DFT results

Cs2BaI4(010) surface [C2/m, No. 12], 5.1 Å film / r2SCAN / CBM depth below vacuum 1.67 eV
Sc2MoO6(001) surface [P42/mnm, No. 136], 4.6 Å film / r2SCAN / CBM depth below vacuum 2.43 eV
marcasite-type cobalt diselenide(010) surface, 17.2 Å film / PBEsol / surface energy σ 0.52 J/m^2
HgAlBSnO6 [R3] / r2SCAN / theoretical band gap 1.87 eV
Ba2CaAg2S4 [C2/m], (010) surface, 4.0 Å film / vdW-DF-C09 / CBM depth below vacuum 1.52 eV
BaSrMgPd [R3m, No. 160], neutral interstitial H atom, 28-atom cell / r2SCAN / density of states within about 0.4 eV of the Fermi energy 0.682 states/eV per atom
RuB2 [Pmmn], Ge substituting for Ru, 1 in 8 / rev-vdW-DF2 (remark: doubtful: it includes the strain energy of another functional's geometry) / substitution energy E_sub 4.69 eV
potassium pentavanadate [P31m, No. 157] / r2SCAN / a 8.645 Å / c-axis length 5.063 Å [experiment: a = 8.68, c = 4.991 Å]